Calculated properties

- 4H-SiC in P63mc, no. 186, H interstitial paired with a vacancy on the C sublattice, cubic-like C lattice site (k), N↑ − N↓ = 1 at charge +2 and 0 at charge +1 (moments in μB), local-minimum but not lowest-energy structure at charge +2: DFT-HSE06 (remark: one charge is never the lowest (negative U)) transition level above valence band (+2/+1) 0.67 eV, transition level below conduction band (+2/+1) 2.47 eV
- tetragonal ordered Ga0.5Al0.5Sb in P-4m2, no. 115, As replacing Al, ordered alloy: r2SCAN+rVV10 with HSE06 band edges (remark: a charge may not be stable; spin-orbit coupling matters here, and is left out) transition level above valence band (+2/+1) 0.21 eV, transition level below conduction band (+2/+1) 0.88 eV
- anatase (TiO2), Y replacing Ti, spin magnetic moments of 1 and 0 μB in charge states 0 and -1, respectively: DFT-HSE06 (remark: the same atoms are lower as another defect) transition level above valence band (0/-1) 0.98 eV, transition level below conduction band (0/-1) 2.70 eV
- alpha-Al2O3, H interstitial paired with Y replacing Al, global-minimum configuration found for each charge state: DFT-r2SCAN (remark: not checked against measurements) transition level above valence band (+1/-1) 4.39 eV, pressure coefficient of the transition level's height above the valence band (+1/-1) 7 meV/GPa, pressure coefficient of the transition level's depth below the conduction band (+1/-1) 43 meV/GPa
- ferroelectric NbLiO3 in R3c, no. 161, Au replacing Li: r2SCAN with HSE06 band edges (remark: spin-orbit coupling matters here, and is left out; less sure for a partly filled d or f shell; the host's gap is unsure) transition level above valence band (+2/0) 2.46 eV, transition level below conduction band (+2/0) 2.58 eV
- 1T-HfS2 in P-3m1, no. 164, Pt interstitial: DFT-HSE06 (remark: a lower state may be missing; not converged with the cell's size; spin-orbit coupling matters here, and is left out; less sure for a partly filled d or f shell; a charge may not be stable; this method missed its lab check) transition level above valence band (+4/+3) 0.20 eV, transition level below conduction band (+4/+3) 1.66 eV
- wurtzite GaN in P63mc, no. 186, native N interstitial paired with Fe replacing Ga, total magnetic moment 3 μB for q = +1 and 4 μB for q = 0, metastable configuration at q = +1: DD-r2SCAN (remark: may be a broken-symmetry spin state) transition level above valence band (+1/0) 1.85 eV, transition level below conduction band (+1/0) 1.84 eV
- beta-Si3N4, Mg replacing Si paired with Hf replacing Si, global-minimum configuration found for each charge state: DFT-HSE06 (remark: its two charges lie on unlike sites or axes; not checked against measurements) transition level above valence band (0/-1) 0.83 eV, pressure coefficient of the transition level's height above the valence band (0/-1) 10 meV/GPa, pressure coefficient of the transition level's depth below the conduction band (0/-1) 4 meV/GPa
- 2H-MoSe2, Ir replacing Mo: r2SCAN+rVV10 with HSE06 band edges (remark: spin-orbit coupling matters here, and is left out; less sure for a partly filled d or f shell; a lower state may be missing) transition level above valence band (+1/0) 0.63 eV, transition level below conduction band (+1/0) 0.77 eV, transition level above valence band (0/-1) 1.11 eV, transition level below conduction band (0/-1) 0.28 eV
- interstitial Au in amorphous Al2O3, cell average, taking the minimum-energy configuration from each cell: r2SCAN+rVV10 on r2SCAN geometries (remark: not checked against measurements; a learned potential made the glass) transition level above valence band (+3/+1) 0.16 eV, transition level above valence band (+1/-1) 2.25 eV
- Cl adatom on freestanding 1L-WS2 (2H, biaxial strain ε = +4%): rev-vdW-DF2 (remark: such values missed their lab check) transition level above valence band (+1/0) -0.15 eV, transition level below conduction band (+1/0) 1.15 eV, transition level relative to the vacuum level (+1/0) -5.88 eV, transition level above valence band (0/-1) 0.74 eV, transition level below conduction band (0/-1) 0.27 eV, transition level relative to the vacuum level (0/-1) -5.00 eV
- cubic ordered In0.25Al0.75As in P-43m, no. 215, Re replacing In, ordered alloy: G₀W₀@r2SCAN + r2SCAN relaxation energies (remark: spin-orbit coupling matters here, and is left out; less sure for a partly filled d or f shell; not converged with the cell's size; not checked against measurements) transition level above valence band (+1/0) 0.85 eV, transition level above valence band (0/-1) 2.02 eV
- interstitial W in amorphous GeSe, cell average, taking the minimum-energy configuration from each cell: PBEsol on r2SCAN geometries (remark: not checked against measurements; a learned potential made the glass; inside a band) transition level above valence band (+6/+4) -0.31 eV, transition level above valence band (+4/+3) -0.16 eV
- tetragonal ZrSiO4 in I41/amd, no. 141, Pt replacing Si: DFT-HSE06 (remark: spin-orbit coupling matters here, and is left out; less sure for a partly filled d or f shell; the host's gap may be too narrow) transition level above valence band (+2/+1) 0.66 eV, transition level below conduction band (+2/+1) 5.80 eV, transition level above valence band (+1/0) 1.54 eV, transition level below conduction band (+1/0) 4.91 eV, transition level above valence band (0/-1) 3.09 eV, transition level below conduction band (0/-1) 3.36 eV
- w-AlN, Ta replacing Al, spin magnetic moments of 1 and 2 μB in charge states +1 and 0, respectively: DFT-HSE06 transition level above valence band (+1/0) 4.03 eV, transition level below conduction band (+1/0) 1.56 eV
- hexagonal La2O3 in P-3m1, interstitial O, net spin 1 μB at charge +1 and 0 μB at charge 0: DD-r2SCAN (remark: one charge is never the lowest (negative U); the host itself traps this carrier about as well) transition level above valence band (+1/0) 0.93 eV, transition level below conduction band (+1/0) 5.11 eV
- Si-I, substitutional Zn atom paired with a substitutional Sn atom, spin magnetic moments of 1 and 0 μB in charge states -1 and -2, respectively: DD-r2SCAN transition level above valence band (-1/-2) 0.92 eV, transition level below conduction band (-1/-2) 0.22 eV
- orthorhombic ordered Mg0.5Zn0.5O in Pmc21, no. 26, Cu replacing Mg, ordered alloy: DFT-HSE06 (remark: less sure for a partly filled d or f shell; the host's gap may be too narrow; this method missed its lab check) transition level above valence band (+1/0) 0.68 eV, transition level below conduction band (+1/0) 3.19 eV, transition level above valence band (0/-1) 3.46 eV, transition level below conduction band (0/-1) 0.41 eV
- cubic ordered Ga0.75Al0.25P in P-43m, no. 215, As interstitial, ordered alloy: DD-RSH-CAM (remark: a lower state may be missing; the guest may have taken a host atom's site; this method missed its lab check) transition level above valence band (+1/-1) 1.43 eV, transition level below conduction band (+1/-1) 0.95 eV
- zinc-blende GaP, native Ga interstitial, spin magnetic moments of 0 and 1 μB in charge states +1 and 0, respectively: DD-r2SCAN (remark: one charge is never the lowest (negative U)) transition level above valence band (+1/0) 2.06 eV, transition level below conduction band (+1/0) 0.30 eV
- alpha-Ga2O3 in R-3c, interstitial Ag: G₀W₀@r2SCAN + r2SCAN relaxation energies (remark: a lower state may be missing; less sure for a partly filled d or f shell; the host's gap may be too narrow; not converged with the cell's size; not checked against measurements) transition level above valence band (+2/+1) 1.96 eV
- rutile GeO2, vacancy on the O sublattice paired with Sb replacing Ge, global-minimum configuration found for each charge state: DFT-r2SCAN (remark: the pair may not be bound; not checked against measurements) transition level above valence band (+3/+1) 0.30 eV, pressure coefficient of the transition level's height above the valence band (+3/+1) -11 meV/GPa, pressure coefficient of the transition level's depth below the conduction band (+3/+1) 62 meV/GPa
- monoclinic As2Te3, Nb replacing As, 4i Wyckoff site, 6 Te neighbours, mean distance 2.87 Å: r2SCAN+rVV10 with HSE06 band edges (remark: not converged with the cell's size; spin-orbit coupling matters here, and is left out; less sure for a partly filled d or f shell; a charge may not be stable; this method missed its lab check) transition level above valence band (+1/-2) 0.62 eV, transition level below conduction band (+1/-2) 0.14 eV
- interstitial Ta atom in fluorinated silicate glass (SiOF) containing 7% F, cell average, taking the minimum-energy configuration from each cell: DD-PBE0 on r2SCAN geometries (remark: not checked against measurements; the glass is a bond-switching model; this method may prefer other sites) transition level above valence band (+3/+2) 4.06 eV